Simulation summary

## Cu3MgNi4O12 in Im-3
r²SCAN+U results
Cu atomic magnetic moment μ(Cu): 0.10 μB
Ni atomic magnetic moment μ(Ni): 0.98 μB
O atomic magnetic moment μ(O): -0.11 μB

## Sc4P3 in R-3m
r2SCAN results
calculated band-gap energy: 0.0 eV